Simulation summary

ZrCu$_{2}$Ga (Fm$\bar{3}$m, no. 225) by LDA -> DOS near E$_{F}$ (about ±0.2 eV) 0.286 states/eV per atom, Fermi velocity averaged over the Fermi surface 7.647 10⁵ m/s
Ag$_{2}$Tl (Cm, no. 8), on the lattice of Ag2Al by HSEsol -> DOS near E$_{F}$ (about ±0.2 eV) 0.196 states/eV per atom
TaHfSi (Fmmm, no. 69) by LDA -> DOS near E$_{F}$ (about ±0.2 eV) 0.534 states/eV per atom
Cu3AsS4 (P-43m), -2% uniaxial strain along [110] by PBEsol -> DOS near E$_{F}$ (about ±0.2 eV) 0.307 states/eV per atom, total energy per atom referenced to zero strain 1.832 meV atom⁻¹, uniaxial stress (tension positive) -1.662 GPa